{"formula": "HfF4(-111) facet", "case": "reaction Hf* + 4 F* + 2 Hacac(g) → Hf vacancy + HfF2(acac)2(g) + 2 HF(g) at a top Hf atom (originally bonded to 6 F), 1.78 nm² cell", "xc": "HSE06-D3(BJ)//r2SCAN+rVV10", "remark": "r2SCAN+rVV10 missed its lab check on which materials etch", "net reaction energy per atom removed [eV]": 2.24}
{"formula": "As3≡Ga• dangling bond near the HfO2/GaAs(110) interface", "case": "1.0 Å into the GaAs from interface 2, the lower (110) face of GaAs against HfO2, total charge 0, reaction: Ga• + NH3 → Ga-NH2 + H", "xc": "r2SCAN + harmonic transition-state theory", "remark": "one path at one site in one model; the released atom ends up bonded, not free; only H's modes are counted; no tunnelling; not checked against measurements", "KIE (k_H/k_D) of the reverse reaction at 125 °C": 2.1, "KIE (k_H/k_D) of the reverse reaction at 400 °C": 1.7}
{"formula": "V- and N-doped o-ZrO2 (Pca2₁), V on 3.12% of cation sites and N on 1.56% of anion sites", "case": "stress-free, one quasi-random Zr31VO63N cell, lowest unconstrained path found for polarization reversal in 32 formula units", "xc": "DFT-LDA", "remark": "not checked against measurements", "ΔE_sw (switching barrier) [meV per formula unit]": 27.4}
{"formula": "intact Al–Sn bond near the interface of amorphous Al2O3 on a SnO(001) substrate", "case": "0.7 Å into the SnO from interface 1, total charge 0, reaction: Al-Sn + HCl → Al-Cl + H-Sn", "xc": "HISS", "remark": "one path at one site in one model; not checked against measurements", "E_IS relative to neutral site + HCl(g) [eV]": 0.35, "energy at the top of the minimum-energy path relative to the unreacted neutral site and isolated HCl [eV]": 1.61, "E_FS relative to neutral site + HCl(g) [eV]": 0.76}
{"formula": "GaAlSb2", "sg": "P-4m2, tetragonal", "case": "Cu-on-Al substitution, an ordered alloy", "xc": "DD-RSH-CAM", "remark": "this method missed its lab check", "most positive stable charge state [e]": 0.00, "lowest charge state that is stable [e]": -2}
{"formula": "a-In-Ga-O (cation ratio In:Ga = 3:1)", "case": "O atom (bonded to 4 In; 3.27 Å from the defect) at an O vacancy holding one H (charge -1; as H on metal; the missing O was bonded to 4 In; nearest metals In at 1.7 Å, In at 2.3 Å, In at 2.4 Å, In at 2.7 Å and In at 3.2 Å)", "xc": "r²SCAN", "remark": "not checked against measurements; a learned potential made the glass; it may ionize in a larger cell; metals trap two of the electrons, and in HSE06 such forms are almost never as stable as charge +1; without the cell's charged background, about 0.2 eV higher per unit of positive charge; with the core hole its sign may differ", "initial-state O 1s core-level binding energy shift relative to the O average in the defect-free film [eV]": -0.20, "initial-state chemical shift of the O 1s XPS binding energy from the same atom's defect-free value [eV]": -0.01}
{"formula": "thermal ALD of TiSi2 on Si/Ti-terminated C54-TiSi2(131) (axes a < b < c) from Ti(CH3)2Cp2, then Si2Cl6, then H2", "case": "doses: 10 Pa for 2 s then 100 Pa for 10 s then 100 Pa for 10 s, with 5 s purges", "xc": "a mean-field microkinetic model on RPBE//rev-vdW-DF2 (worse than guessing on published processes)", "remark": "this model missed its lab check; the model has no sink for the precursor's carbon, so any that stays limits growth; no growth of TiSi2, with solid TiC favoured; that may be false, as this functional puts deposition too far uphill; not yet steady", "net number of Si atoms deposited per unit area per cycle at 400 °C [atoms/nm²]": 0.00, "net number of Ti atoms deposited per unit area per cycle at 400 °C [atoms/nm²]": 0.014}
{"formula": "a-Ga-Zn-O (cation ratio Ga:Zn = 2:1)", "case": "O atom (bonded to 2 Ga and 1 Zn; 3.35 Å from the defect) at interstitial H (charge -1; as a hydroxyl; nearest metals Ga at 2.5 Å, Zn at 2.5 Å, Ga at 2.5 Å, Ga at 2.7 Å and Ga at 2.8 Å)", "xc": "LAK on r2SCAN geometries", "remark": "such values missed their lab check; a learned potential made the glass; metals trap two of the electrons", "¹⁷O C_Q [MHz]": 4.97}
{"formula": "H3O⁺-promoted hydrolysis of the Si–N bond of the Si3N4 model cluster Si(NHSiH3)(OH)2-NHSiH3 in water", "case": "3 further explicit waters, etchant at 1 mol/L, associative path", "xc": "ωB97M-V/SMD//B3LYP-D4", "remark": "this method missed its lab check", "electronic energy ΔE of the first TS (formation of the silicon-oxygen bond) with the isolated reactants as zero [kJ mol⁻¹]": -35.9, "electronic energy of the adduct (third intermediate) referenced to the infinitely separated reactants [kJ mol⁻¹]": -48.2}
{"formula": "non-crystalline In–Ga–Zn oxide with [In]:[Ga]:[Zn] = 3:2:1", "case": "In atom (with a share of the trapped electrons; neighbours O at 2.25, 2.30, 2.31, 2.34 and 2.44 Å; nearest metal In at 3.09 Å; 3.0 Å from the defect) at interstitial H (charge -1; as a hydroxyl; nearest metals Ga at 2.5 Å, In at 2.7 Å, In at 2.9 Å, In at 2.9 Å and In at 3.0 Å)", "xc": "LAK ΔSCF on r2SCAN geometries", "remark": "not checked against measurements; a learned potential made the glass; it may ionize in a larger cell; metals trap two of the electrons, and in HSE06 such forms are almost never as stable as charge +1; includes a lasting rearrangement of the glass; without the cell's charged background, about 0.2 eV higher per unit of positive charge", "ΔBE(In 3d) relative to the In mean in the defect-free film [eV]": -0.27}
{"formula": "hydrogen loss from adsorbed CH3OH (CH3OH* → CH3O* + H*) on the Ru(0001) slab carrying 1.9 preadsorbed C5H4Me groups per nm²", "case": "1.59 nm² cell", "xc": "harmonic transition-state theory on rev-vdW-DF2", "remark": "this method missed its lab check on clean surfaces' barriers", "log10 of the rate constant of the forward reaction in s⁻¹ at 200 °C": 8.4, "log10 of the rate constant of the forward reaction in s⁻¹ at 300 °C": 9.1, "log10 of the rate constant of the forward reaction in s⁻¹ at 400 °C": 9.7, "log10 k_b (s⁻¹ per site, unit coverages) at 300 °C": 1.6}
{"formula": "hydroxylated α-Al2O3(0001), with 15.3 bridging OH per nm²", "case": "C atom (in a molecule with no bond to the surface; bonded to 2 H and 2 C; one of 2 alike) of intact adsorbed 3-hexyne, coverage 0.73 per nm²", "xc": "r2SCAN on r2SCAN+rVV10 geometries", "ground-state partial charge on C from Bader analysis [e]": 0.13, "Bader charge on C in the core-hole state, including the charge of the hole [e]": -1.08, "increase in the adsorbate's Bader electron population with the core hole (an overestimate of the charge transfer)": 0.06, "range of initial-state C 1s core-level shifts among like atoms (max − min) [eV]": 0.07}
{"formula": "otherwise H-covered Si(001)-2×1 with unrebonded SB steps", "case": "reaction SiCl3* + H* → SiCl2* + HCl(g) (elimination from an adsorbed fragment; the group's Cl leaves with the other site's H) at two neighbouring atoms of a step's edge (Si-SiCl3 and Si-H), 4.73 nm² cell", "xc": "r2SCAN+rVV10", "TS distance between the Cl and H atoms that become bonded [angstrom]": 1.42, "d(Si–Cl) at the TS (bond cleaved) [angstrom]": 2.95, "d(Si–H) at the TS (bond cleaved) [angstrom]": 1.91, "lower bound on the TS imaginary frequency [1/cm]": 316}
{"formula": "C dangling bond (backed by three Si, a C adatom over a second-layer C) with added Cl near the interface of SiO2 on the polar faces of 4H-SiC", "case": "0.4 Å into the amorphous SiO2 from interface 1, the Si face, (0001), of 4H-SiC against SiO2", "xc": "HSE", "remark": "one site in one model; this method missed its lab check", "C-13 Fermi contact hyperfine constant A_iso of the most spin-polarized atom, charge state +1 [MHz]": 129.4}
{"formula": "zinc blende AlAs", "case": "O–Si defect pair (O_As–Si_Al), charge 0, C3v symmetry, local vibrational mode: the 8th highest of 8, 2-fold degenerate, in a phonon gap", "xc": "r²SCAN", "remark": "its lab check passed, but had no case like this", "mode frequency (harmonic) [1/cm]": 236, "harmonic frequency ω with the defect oxygen atom labeled as ¹⁸O instead of ¹⁶O [1/cm]": 234}
{"formula": "Zr(NEtMe)4 adsorbed on W(110), with half a layer of O in threefold hollows (2×1)", "case": "coverage 0.59 per nm², intact", "xc": "r2SCAN+rVV10", "remark": "not checked against measurements; at best metastable, as a reacted form is lower in r2SCAN+rVV10", "binding energy to the surface (negative if bound) [eV]": -2.72}
{"formula": "interstitial O near the interface of amorphous Al2O3 on amorphous In3GaZn2O8", "case": "1.4 Å into the amorphous Al2O3 from interface 2, bonded to 1 Al + 2 O at charge +2, bonded to 3 Al + 1 In at charge -2", "xc": "r²SCAN", "remark": "one site in one model; shallow levels aren't counted; includes a wider rearrangement of the stack", "q(E_F = E_VBM), a-In3GaZn2O8 [e]": 0.00, "equilibrium defect charge in the n-type limit, E_F = E_C of amorphous In3GaZn2O8 [e]": -2}
{"formula": "HfH(NH2)Cl* dissociation into HfHCl* and NH2* on the Hf/N-terminated HfN(100) surface", "xc": "harmonic transition-state theory on r2SCAN+rVV10//rev-vdW-DF2", "remark": "the same calculation in rev-vdW-DF2 missed its lab check on barriers", "log10 of the rate constant of the forward reaction in s⁻¹ at 200 °C": -0.4, "log10 of the rate constant of the forward reaction in s⁻¹ at 300 °C": 1.9, "log10 of the rate constant of the forward reaction in s⁻¹ at 400 °C": 3.6, "log10 k_b (s⁻¹ per site, unit coverages) at 300 °C": 9.1}
{"formula": "diffusion of the pair of substitutional Ti and a vacancy on Al sites along the Σ5 (310)[001] symmetric tilt grain boundary in L12 Al3Sc", "xc": "RPBE", "remark": "not checked against measurements; not relaxed in its magnetic state", "lowest activation energy for migration along the boundary minus that in the bulk [eV]": 0.67, "migration barrier in the easiest direction minus the bulk's, plus the segregation energy [eV]": -1.46}
{"formula": "reaction Cu(P(CH3)3)(Cp)* → Cu(P(CH3)3)* + (Cp)* on Al-terminated θ-CuAl2(001) precovered with 21.9 Cu per nm²", "case": "1.83 nm² cell", "xc": "r2SCAN+rVV10//rev-vdW-DF2", "remark": "the same calculation in rev-vdW-DF2 missed its lab check on clean surfaces' barriers; the layer has a lower arrangement that the search missed; the saddle has no imaginary mode on a rigid slab; the layer is metastable", "transition-state level on the energy profile, with the gas-phase reactant as zero [eV]": -3.10, "change in transition-state energy from the clean surface, with both energies relative to the gas [eV]": -1.38}
{"formula": "diffusion of the Si self-interstitial along the coincidence interface of Si-terminated CoSi2(111) with Ru(0001)", "case": "matched at 7:13 surface cells, rotated by 5.2°, Ru strained by 2% and 2%", "xc": "r²SCAN", "remark": "this method missed its lab check; an idealized interface; metastable, as the host can rebuild around the defect; the defect's lowest form includes an antisite, and might come apart", "segregation energy relative to the same defect in bulk CoSi2 (negative = favourable) [eV]": -1.27}
{"formula": "Au (111) surface, no adsorbates", "case": "etch step SF6(g) → F (on 2 Au) + SF5 (on 2 Au), where the SF5 is held only through its F, with no bond from its S to the surface (SF6 breaking its S-F bond), 1.16 nm² cell", "xc": "RPBE//r2SCAN+rVV10", "remark": "not checked against measurements", "adsorption energy of the reactant in the initial state, negative when bound [eV]": 0.18, "reaction energy ΔE_r from the isolated reactants to the product [eV]": 1.08}
{"formula": "Al", "sg": "Fm-3m, cubic", "case": "Fe at a substitutional site", "xc": "r²SCAN", "remark": "not checked against measurements", "heat of solution of Fe from bulk iron [eV]": -0.19}
{"formula": "ZrSi2", "sg": "Cmcm, orthorhombic", "case": "Pd diffusing by the vacancy mechanism, on Zr's site, paired with a vacancy of Zr, axes c < a < b", "xc": "PBEsol on r2SCAN geometries", "remark": "the same calculation in r2SCAN missed its lab check", "activation energy for diffusion with a frozen-in vacancy concentration [eV]": 3.68}